[r²SCAN] TiTaSi₄ [F222], neutral v_Ta defect, 36-atom simulation cell: density of states within about 0.4 eV of the Fermi energy = 0.315 states/eV per atom
[GGA-PBEsol] In₂NAs [R3m], C_N defect, at a (0001) biaxial strain of -2% (ordered structure's axes), site fraction 1/7: density of states within about 0.4 eV of the Fermi energy = 0.190 states/eV per atom
[BLYP] Ta₂NbC₂Si [I4mm]: density of states within about 0.4 eV of the Fermi energy = 0.342 states/eV per atom
[r²SCAN] MoSi₄C₅ [P3m1], As_C defect (site 3 of 5), substitution level 1/20: density of states within about 0.4 eV of the Fermi energy = 0.161 states/eV per atom
[PBE+D3] Al4N2SbP [Pm], neutral P-on-Sb antisite, 32-atom cell: density of states within about 0.4 eV of the Fermi energy = 0.115 states/eV per atom
[LDA] Sn₂SiGe₅ [Ima2]: density of states within about 0.4 eV of the Fermi energy = 0.098 states/eV per atom
[GGA-PBE] fluorite-type CrH₂, Sn_Cr defect, substitution level 1/8 (remark: not the ground state): density of states within about 0.4 eV of the Fermi energy = 0.411 states/eV per atom, near-E_F spin polarization = 35.72 %, M_tot per cell = 19.46 Bohr magnetons, maximum site-projected spin moment = 2.788 Bohr magnetons
[GGA-PBE] CoAl3 [Pm-3m]: density of states within about 0.4 eV of the Fermi energy = 0.401 states/eV per atom